DFT results

compound; space group; system; measured; theory; remark; result
Cd7SeSTe5; Cm; on the lattice of Hg7SeSTe5; -; r²SCAN; -; hole mass (harmonic mean over directions) 0.218 m_e
ScGe2TaO6; Fm-3m, #225; -; -; GGA-PBE; doubtful; hole mass (harmonic mean over directions) 1.622 m_e
Ga2Al2SiO8; C2/m; -; -; GGA-PBEsol; doubtful; hole mass (harmonic mean over directions) 4.054 m_e
Mg4TeSe3; R3m, #160; -3% biaxial strain in the (0001) plane, other dimensions held; -; LDA; -; "hole mass (harmonic mean over directions) 0.424 m_e; energy relative to the unstrained cell 17.34 meV/atom; mean in-plane stress, positive in tension -3.580 GPa"
alpha-quartz SiO2; P3221, #154; -; -; GGA-PBEsol; doubtful; hole mass (harmonic mean over directions) 3.317 m_e
La2FeCoO6; P-1; -; -; GGA-PBEsol; doubtful: the gap is so narrow that the bands may be inverted; hole mass (harmonic mean over directions) 0.455 m_e
W2S3Se; -; 2D form, +2% biaxial strain in its plane; -; GFN1-xTB (tight binding); -; "hole mass (harmonic mean over directions) 1.025 m_e; energy relative to the unstrained cell 9.745 meV/atom; mean in-plane stress, positive in tension 2.501 N/m"
Zn5S4Se; I-4m2, #119; -; -; LDA; -; hole mass (harmonic mean over directions) 0.333 m_e
Ga6Al2P7As; P3m1, #156; +2.25% biaxial strain in the (0001) plane; -; r²SCAN; -; "hole mass (harmonic mean over directions) 0.347 m_e; energy relative to the unstrained cell 12.60 meV/atom; mean in-plane stress, positive in tension 4.263 GPa"
Hf3Sn3N8; R-3m, #166; -; -; GGA-PBEsol; -; hole mass (harmonic mean over directions) 0.899 m_e
HfZrO4; P21; -; -; GGA-PBE; doubtful; hole mass (harmonic mean over directions) 2.442 m_e
TiBr4; C2/c, #15; -1.2% biaxial strain in the (001) plane; -; r²SCAN+D3(BJ); -; "hole mass (harmonic mean over directions) 0.948 m_e; energy relative to the unstrained cell 0.983 meV/atom; mean in-plane stress, positive in tension -0.337 GPa"
HgZn7SeTe7; Pm, #6; -1% uniaxial strain along [001]; -; GGA-PBE; -; "hole mass (harmonic mean over directions) 0.186 m_e; energy relative to the unstrained cell 0.766 meV/atom; uniaxial stress, positive in tension -0.758 GPa"
Hf3ZrO8; P-4m2, #115; -; -; GGA-PBE; doubtful; hole mass (harmonic mean over directions) 1.258 m_e
TiSiO4; C2, #5; +2% biaxial strain in the (010) plane; -; WC; doubtful; hole mass (harmonic mean over directions) 1.931 m_e
ZrSSe; -; 2D form, +2% biaxial strain in its plane; -; GGA-PBE; -; "hole mass (harmonic mean over directions) 0.209 m_e; energy relative to the unstrained cell 8.435 meV/atom; mean in-plane stress, positive in tension 1.601 N/m"
KCuAgI3; Pmm2; -; -; SCAN; -; hole mass (harmonic mean over directions) 0.839 m_e
anatase HfO2; I41/amd; -; -; LDA; doubtful; hole mass (harmonic mean over directions) 1.077 m_e
Ga2AlP3; I-4m2, #119; -; -; rSCAN; -; hole mass (harmonic mean over directions) 0.272 m_e
Sn3GeO8; P2, #3; -1% uniaxial strain along [010]; -; GGA-PBEsol; doubtful; hole mass (harmonic mean over directions) 2.233 m_e
YLuTa2O8; P2, #3; +1.2% biaxial strain in the (010) plane; -; SCAN; -; hole mass (harmonic mean over directions) 1.938 m_e
LuHgAlC2; P-4m2, #115; -; -; optB88-vdW; -; hole mass (harmonic mean over directions) 0.655 m_e
Cd3Sn5O8; Imm2; -; -; PBE+D3(BJ); doubtful: the gap is so narrow that the bands may be inverted; hole mass (harmonic mean over directions) 0.462 m_e
ZnO; F-43m; +3% biaxial strain in the (111) plane; unstrained ZnO (wurtzite, P63mc): hole mass 0.59 m_e; LDA; -; "hole mass (harmonic mean over directions) 0.352 m_e; energy relative to the unstrained cell 16.26 meV/atom; mean in-plane stress, positive in tension 7.491 GPa"